## SrCaNI [#164]
PBEsol results
remark: without LO-TO splitting
ω_max(Γ): 439 1/cm

## KAu3S2 [P-3m1]
SevenNet-0 (machine-learned potential) results
remark: without LO-TO splitting
ω_max(Γ): 338 1/cm

## YRhIn2 [#63], biaxial ε∥ = +1.6%, (100) plane
PBEsol results
remark: without LO-TO splitting
ω_max(Γ): 183 1/cm

## Hf2TlN [P63/mmc]
r²SCAN results
remark: without LO-TO splitting
ω_max(Γ): 523 1/cm

## BaCoSiO6 [P312], on the lattice of BaIrSiO6
HSE12s results
remark: doubtful: the run may have ended in a false, metastable or unconverged electronic or spin state; without LO-TO splitting
ω_max(Γ): 1211 1/cm

## LaCuIrP2 [#119]
HSE06 results
remark: without LO-TO splitting
ω_max(Γ): 298 1/cm

## NaAgGa2Te4 [#82], under biaxial strain of -2.25% in the (001) plane, other dimensions fixed
r²SCAN results
remark: without LO-TO splitting
ω_max(Γ): 219 1/cm

## Sc2AgSi2 [P4/mbm]
PBEsol results
remark: without LO-TO splitting
ω_max(Γ): 419 1/cm